First-principles data

Calculations on a dilute Zn dopant in α-SnO (P4/nmm, No. 129) with r2SCAN+rVV10 (remark: it replaces Sn; with a chemical potential of 0.0 eV for the replaced atom) yield a ΔH_sol (elemental solute reference) of 0.42 eV.
With r2SCAN meta-GGA, we obtain for dilute N_{Se} in orthorhombic CoSe2 (Pnnm, No. 58) (remark: with a chemical potential of -0.32 eV for the replaced atom) a ΔH_sol (elemental solute reference) of 2.66 eV.
With r2SCAN meta-GGA, we obtain for a dilute P dopant in MnP-type NiSi (remark: it replaces Si; with a chemical potential of -0.31 eV for the replaced atom) a ΔH_sol (elemental solute reference) of -0.16 eV.
With r2SCAN meta-GGA, we obtain for a dilute Zr solute on Ta's site in AlB2-type TaB2 (P6/mmm) (remark: with a chemical potential of -1.32 eV for the replaced atom) a ΔH_sol (elemental solute reference) of -2.51 eV.
Calculations on a dilute Ir dopant in Au with r2SCAN meta-GGA (remark: it replaces Au) yield a ΔH_sol (elemental solute reference) of 1.29 eV, a ΔH_soln (at solute saturation) of 1.29 eV, a volume difference relative to the pure host of -3.9 Å³ per solute atom and a maximum binding energy between the solute and a neighbouring vacancy of -0.15 eV.
Calculations on a dilute Mo solute in NiSi2 (Fm-3m) with r2SCAN meta-GGA (remark: it replaces Ni; with a chemical potential of -1.05 eV for the replaced atom) yield a ΔH_sol (elemental solute reference) of 0.44 eV.
Calculations on a dilute Ga solute in Nb5Si3 (P63/mcm) with r2SCAN meta-GGA (remark: it replaces Si; with a chemical potential of -1.37 eV for the replaced atom) yield a ΔH_sol (elemental solute reference) of -0.63 eV.
With r2SCAN meta-GGA, we obtain for a dilute P dopant in C49-TiSi2 (remark: it replaces Si; with a chemical potential of -0.05 eV for the replaced atom) a ΔH_sol (elemental solute reference) of -0.13 eV.
Calculations on a dilute Sn solute in α-MoSi2 (I4/mmm) with r2SCAN meta-GGA (remark: it replaces Si; with a chemical potential of -0.55 eV for the replaced atom) yield a ΔH_sol (elemental solute reference) of 1.56 eV.
With r2SCAN meta-GGA, we obtain for a dilute Ir dopant in face-centered tetragonal In (remark: it replaces In) a ΔH_sol (elemental solute reference) of 0.80 eV, a ΔH_soln (at solute saturation) of 1.97 eV and a volume difference relative to the pure host of -25.3 Å³ per solute atom.
With r2SCAN meta-GGA, we obtain for a dilute As dopant in tetragonal ZrCuGe2 (P4/nmm, No. 129) (remark: it replaces Ge; with a chemical potential of -0.12 eV for the replaced atom) a ΔH_sol (elemental solute reference) of -0.83 eV.
With r2SCAN meta-GGA, we obtain for a dilute Ag solute in Hf2InC MAX phase (P63/mmc) (remark: it replaces In; with a chemical potential of -0.94 eV for the replaced atom) a ΔH_sol (elemental solute reference) of 0.42 eV.
Calculations on a dilute Sb dopant in B20 FeGe (P213, No. 198) with r2SCAN meta-GGA (remark: it replaces Ge; with a chemical potential of 0.0 eV for the replaced atom) yield a ΔH_sol (elemental solute reference) of 0.99 eV.
Calculations on a dilute Rh solute in Y3Mg7Ru (P63/mmc) with r2SCAN meta-GGA (remark: it replaces Ru; with a chemical potential of -0.75 eV for the replaced atom) yield a ΔH_sol (elemental solute reference) of -1.66 eV.
Calculations on a dilute P dopant in orthorhombic PtGe2 (Pnnm, No. 58) with r2SCAN meta-GGA (remark: it replaces Ge; with a chemical potential of 0.0 eV for the replaced atom) yield a ΔH_sol (elemental solute reference) of -0.31 eV.
Calculations on a dilute Fe dopant in orthorhombic CeZn3 (Pnma, No. 62) with r2SCAN meta-GGA (remark: it replaces Zn; with a chemical potential of -0.3 eV for the replaced atom) yield a ΔH_sol (elemental solute reference) of 0.82 eV.
Calculations on a dilute Ga solute in W (Pm-3n) with r2SCAN meta-GGA (remark: it replaces W) yield a ΔH_sol (elemental solute reference) of 0.51 eV, a volume difference relative to the pure host of -2.8 Å³ per solute atom and a maximum binding energy between the solute and a neighbouring vacancy of 0.34 eV.
Calculations on a dilute Pd dopant in orthorhombic Hf2AlSi2 (Immm, No. 71) with r2SCAN meta-GGA (remark: it replaces Al; with a chemical potential of -0.01 eV for the replaced atom) yield a ΔH_sol (elemental solute reference) of -1.85 eV.
Calculations on a dilute Al solute in Hf5TaC6 (C2/m) with r2SCAN meta-GGA (remark: it replaces Hf; with a chemical potential of -2.21 eV for the replaced atom) yield a ΔH_sol (elemental solute reference) of 1.31 eV.
With r2SCAN meta-GGA, we obtain for a dilute Cu dopant in tetragonal TiNbN2 (P4/mmm, No. 123) (remark: it replaces Nb; with a chemical potential of -1.65 eV for the replaced atom) a ΔH_sol (elemental solute reference) of 0.78 eV.
Calculations on a dilute Te dopant in τ-phase U2Co21B6 with r2SCAN meta-GGA (remark: it replaces U; with a chemical potential of -0.98 eV for the replaced atom) yield a ΔH_sol (elemental solute reference) of 0.99 eV.
With r2SCAN+rVV10, we obtain for a dilute Hf dopant in monoclinic BaAs3 (C2/m, No. 12) (remark: it replaces Ba; with a chemical potential of -3.07 eV for the replaced atom) a ΔH_sol (elemental solute reference) of 0.49 eV.
With r2SCAN meta-GGA, we obtain for a dilute Bi solute in YNi2Ge2 (I4/mmm) (remark: it replaces Ge; with a chemical potential of -0.95 eV for the replaced atom) a ΔH_sol (elemental solute reference) of 0.44 eV.
With r2SCAN meta-GGA, we obtain for a dilute Si solute in TbRhZn (Pnma) (remark: it replaces Zn; with a chemical potential of -0.47 eV for the replaced atom) a ΔH_sol (elemental solute reference) of -1.15 eV.
Calculations on a dilute Y dopant in tetragonal DyRu2Si2 (I4/mmm, No. 139) with r2SCAN meta-GGA (remark: it replaces Dy; with a chemical potential of -2.26 eV for the replaced atom) yield a ΔH_sol (elemental solute reference) of -2.21 eV.
With r2SCAN meta-GGA, we obtain for a dilute Zn solute in hexagonal Mn3Sn (P63/mmc) (remark: it replaces Mn; with a chemical potential of 0.0 eV for the replaced atom) a ΔH_sol (elemental solute reference) of 0.09 eV.
With r2SCAN meta-GGA, we obtain for a dilute Ba dopant in orthorhombic LaRh3Si2 (Imma, No. 74) (remark: it replaces La; with a chemical potential of -2.14 eV for the replaced atom) a ΔH_sol (elemental solute reference) of -0.61 eV.
Calculations on a dilute Sn dopant in fct CoPt with r2SCAN meta-GGA (remark: it replaces Co; with a chemical potential of -0.1 eV for the replaced atom) yield a ΔH_sol (elemental solute reference) of -0.44 eV.
Calculations on a dilute Mg dopant in tetragonal SrPdSn3 (I4mm, No. 107) with r2SCAN meta-GGA (remark: it replaces Sn; with a chemical potential of -0.09 eV for the replaced atom) yield a ΔH_sol (elemental solute reference) of -0.20 eV.
With r2SCAN meta-GGA, we obtain for a dilute Si dopant in tetragonal CaLa2Mg3 (P4/mmm, No. 123) (remark: it replaces Mg; with a chemical potential of -0.23 eV for the replaced atom) a ΔH_sol (elemental solute reference) of -1.11 eV.
Calculations on a dilute Sn dopant in hexagonal ZrTe (P-6m2, No. 187) with r2SCAN meta-GGA (remark: it replaces Te; with a chemical potential of -1.75 eV for the replaced atom) yield a ΔH_sol (elemental solute reference) of -0.23 eV.
With r2SCAN meta-GGA, we obtain for a dilute Sc solute on W's site in delta-WN (P-6m2) (remark: with a chemical potential of 0.0 eV for the replaced atom) a ΔH_sol (elemental solute reference) of -4.94 eV.